Calculated properties

DFT (r2SCAN) predicts that the (001) surface of ZrPtSi2 (space group Cmcm) (3.9 Å film) has a workfunction of 4.44 eV.
DFT (PBEsol) gives tetragonal GeIrPd(100) (space group P4/nmm, #129) (7.7 Å thin film) a workfunction of 4.98 eV.
MS-PBEl gives monoclinic BiCa2Pd2(010) (space group C2/c, #15) (11.3 Å thin film) a workfunction of 3.41 eV.
vdW-DF-cx predicts that tetragonal Co2NiTa(100) (space group I-4m2, #119) (9.0 Å thin film) has a workfunction of 4.21 eV.
DFT (PBEsol) predicts that tetragonal CoSi2TaZr(100) (space group I-4m2, #119) (7.5 Å thin film) has a workfunction of 4.34 eV.
DFT (LDA) predicts that the (001) surface of YZr5In6 (space group Immm) (20.0 Å film) has a workfunction of 4.17 eV.
DFT (r2SCAN) gives cubic CoPt3(111) (space group Pm-3m, #221) (8.8 Å thin film) a workfunction of 5.28 eV.
MS-PBEl predicts that tetragonal Ba2O(100) (space group P4/nmm, #129) (12.6 Å thin film) has a workfunction of 1.95 eV.
DFT (r2SCAN) gives a (100) slab of Hf2Si2Ta (thickness: approx. 14 Å, indexing: ordered cell, substitution: Nb for outermost Hf) a workfunction of 4.28 eV.
DFT (PBEsol) gives orthorhombic Ag9Cu(110) (space group Pmmm, #47) (9.3 Å thin film) a workfunction of 4.54 eV.
DFT (PBEsol) gives a nanosheet of Mn2S6Ti a workfunction of 5.70 eV.
HSEsol gives the (100) surface of Pt2Pd8Bi (space group C2/m) (13.8 Å film) a workfunction of 5.26 eV.
DFT (PBEsol) predicts that orthorhombic Co2Sc2Si(100) (space group Immm, #71) (5.6 Å thin film) has a workfunction of 3.78 eV.
DFT (PBEsol) predicts that tetragonal Ca2SrZn2(100) (space group I4/mmm, #139) (7.4 Å thin film) has a workfunction of 2.73 eV.
DFT (r2SCAN) gives hexagonal Al3RuSc2(10-10) (space group P6_3/mmc, #194) (4.6 Å thin film) a workfunction of 3.53 eV.
v2-sregTM gives rhombohedral AgBaF6(11-20) (space group R-3m, #166) (11.3 Å thin film) a workfunction of 7.68 eV.
HSEsol gives the (100) surface plane of tetragonal CCOC (Ca2CuO2Cl2) (space group I4/mmm, #139) (9.6 Å thin film) (remark: doubtful) a workfunction of 4.69 eV.
DFT (r2SCAN) predicts that the (110) surface of Mn4FePtNi4 (space group P4mm) (8.2 Å film) has a workfunction of 4.52 eV.
DFT (r2SCAN) gives cubic PuRu(110) (space group Pm-3m, #221) (4.7 Å thin film) (remark: doubtful) a workfunction of 3.35 eV.
DFT (LDA) gives the (010) surface of In2AlN2P (space group Imm2) (7.5 Å film) a workfunction of 4.28 eV.
rev-vdW-DF2 gives tetragonal AlPt5(101) (space group P4/mmm, #123) (10.8 Å thin film) a workfunction of 5.53 eV.
HISS gives the (110) surface of Sc3CuO (space group Cmcm) (12.5 Å film) a workfunction of 3.19 eV.
DFT (PBEsol) predicts that the (10-10) surface of Pt7Au2 (space group P-31m) (8.4 Å film) has a workfunction of 5.39 eV.
DFT (r2SCAN) predicts that the (010) surface of Sr3Au4Al2 (space group C2/m) (4.6 Å film) has a workfunction of 3.08 eV.